Simulation summary

Crystal	Symmetry	Case	Method	Remark	Result
hydroxylated α-Al2O3(0001) with a bridging OH density of 15.3 nm⁻²	-	band of the bend of OH bonded to two Al (the 3rd highest in wavenumber of 3 such; one mode per cell) at the reacting site after the step O-H* + O-Hf(OH)3* → (O)2Hf(OH)2* + H2O (earlier: HfCl4 binds at O-H and loses Cl as HCl, then H2O replaces the grafted group's Cl with OH, releasing HCl (three times)), cell covering 1.4 square nanometres	rev-vdW-DF2	such values missed their lab check in r2SCAN+rVV10; the product may have lower forms; less sure, as it couples to atoms that were held	harmonic vibrational wavenumber ν̃ 881 cm-1
low quartz (silica)	-	(C_Si–Li_i) defect complex, charge 0, spin 1/2, about C1 symmetry, nucleus: O with 1 C at 1.32 Å and 1 Si at 1.61 Å, 1.32 Å from the atom with the most spin	PBEsol on HSE06 geometries	-	¹⁷O A_iso -50.5 MHz; electron–nuclear dipolar coupling constant T for ¹⁷O (A∥ = A_iso + 2T) -16.6 MHz; oxygen-17 quadrupole coupling constant (QCC) -9.92 MHz; spin-up minus spin-down electron count in the atom's Voronoi cell 0.103 electrons
zinc oxide (ZnO)	-	Se_O defect, spin magnetic moments of 0 and 1 μB in charge states +2 and +1, respectively	HISS	from an extrapolated curve; such values missed their lab check	E(q = +2, Req of q = +1) − E(q = +2, Req of q = +2) 1.78 eV; E(q = +1, Req of q = +2) − E(q = +1, Req of q = +1) 2.77 eV
diamond (carbon)	-	N_i defect, spin magnetic moments of 0 and 1 μB in charge states +1 and 0, respectively	DD-r2SCAN	such values missed their lab check	E(q = +1, Req of q = 0) − E(q = +1, Req of q = +1) 0.11 eV; electron–phonon coupling strength (Huang–Rhys factor) in charge state +1, from the geometry of charge state 0 1.3; effective phonon frequency ħΩ for charge state +1 in the +1/0 configuration coordinate diagram 85 meV; E(q = 0, Req of q = +1) − E(q = 0, Req of q = 0) 0.13 eV; electron–phonon coupling strength (Huang–Rhys factor) in charge state 0, from the geometry of charge state +1 1.4; effective phonon frequency ħΩ for charge state 0 in the +1/0 configuration coordinate diagram 93 meV
wurtzite AlN	P63mc	Y on Al's site next to Zn on Al's site, charge 0, spin 1/2, about Cs symmetry, nucleus: Zn with 4 N at 1.97 to 2.07 Å, part of the defect, 2.07 Å from the atom with the most spin	HSE06	-	⁶⁷Zn electric quadrupole coupling e²qQ/h 31.7 MHz; EFG asymmetry parameter η 0.16; spin-up minus spin-down electron count in the atom's Voronoi cell 0.032 electrons; spin-up minus spin-down s occupation in the atom's PAW sphere -0.008 electrons; p-orbital spin population in the atom's PAW sphere 0.007 electrons; atomic d spin population ρd (PAW sphere) 0.038 electrons
4H-silicon carbide	P6_3mc	vanadium incorporated on the silicon sublattice neighboring an interstitial hydrogen atom, 4H polytype, charge -2, spin 1, on the quasi-cubic site of Si, about Cs symmetry, nucleus: V with 1 H at 1.70 Å and 4 C at 2.05 to 2.10 Å, part of the defect and with the most spin	PBEsol on HSE06 geometries	transition-metal guests' couplings missed their lab check; the orbital term is left out, and may be large	A_iso(⁵¹V) -63.3 MHz; dipolar ⁵¹V hyperfine coupling T (A∥ = a_iso + 2T) 11.9 MHz
fragmentation of adsorbed SiHCl3 into adsorbed SiCl3 and one hydrogen adatom on the Si-terminated (111) face of C54 TiSi2 precovered with fluorine at an areal density of 13.2 atoms/nm²	-	1.36 nm² of surface per periodic cell	harmonic transition-state theory on r2SCAN+rVV10//rev-vdW-DF2	the same calculation in rev-vdW-DF2 missed its lab check on clean surfaces' barriers; the surface itself rearranges; the layer rearranges into a lower form than its reference; the barrier may be too high, as the path starts above the reactants' lowest state; counts from the reactant's rearranged layer; the top may be too high, as its layer is in a higher form than the reactant's; the search may have missed a lower arrangement of the layer; may include a further rebuilding of the surface; the layer is metastable; may be too fast, as any rise to the separated fragments isn't counted	log10 k_fwd (s⁻¹) at 200 °C -12.0; log10 k_fwd (s⁻¹) at 300 °C -7.7; log10 k_fwd (s⁻¹) at 400 °C -4.7
beta-silicon nitride	P6_3/m	Sc_Si defect, charge 0, spin 1/2, about Cs symmetry, nucleus: N with 2 Si at 1.74 Å and 1 Sc at 2.06 Å, with the most spin	HSE06	-	¹⁴N principal hyperfine coupling constant (smallest in magnitude) -11.1 MHz; ¹⁴N A-tensor eigenvalue of intermediate magnitude -11.5 MHz; ¹⁴N hyperfine A-tensor eigenvalue with the largest absolute value 88.9 MHz; core spin-polarisation contribution to the ¹⁴N Fermi contact term -33.1 MHz